| compound | space group | system | functional | result | expt. |
|---|---|---|---|---|---|
| orthorhombic Bi1 Pd2 | Cmc2_1 | - | r2SCAN+SOC | theoretical band gap 0.00 eV | Bi1 Pd2 (phase not stated): band gap 0 eV (a metal, no gap) |
| hexagonal Ba1 Ge1 Pt2 | P6_3/mmc | - | SevenNet-l3i5 (machine-learned potential) | bulk modulus 87 GPa | - |
| tetragonal scheelite LuNbO4 | - | (001) in-plane biaxial strain of +2.4% | DFT-r2SCAN | electron effective mass 2.26 electron masses | - |
| trigonal In3 S1 Se2 | P3m1 | pressure: 1.5 GPa | HSE06+D3 | theoretical smallest direct gap 1.332 eV | - |
| monoclinic In3 Mg2 Si4 Sr2 Zn1 | Cm | - | DFT-HSE06 | theoretical band gap 0.00 eV | - |
| trigonal Au3 Ca2 In2 Pd1 | P3m1 | - | HSEsol+SOC | theoretical band gap 0.00 eV | - |
| Mo1 Re1 S4 | - | two-dimensional (2D) nanosheet, +4.5% in-plane biaxial strain | DFT-PBEsol | work function 4.39 eV | - |
| orthorhombic Mo1 Pd1 | Pmma | (100) in-plane biaxial strain of +1.5% | DFT-r2SCAN | density of states within about 0.2 eV of the Fermi level 0.773 states/eV per atom; mean Fermi velocity 3.779 10⁵ m/s; energy relative to the unstrained cell 9.435 meV/atom; mean in-plane stress, positive in tension 6.517 GPa | - |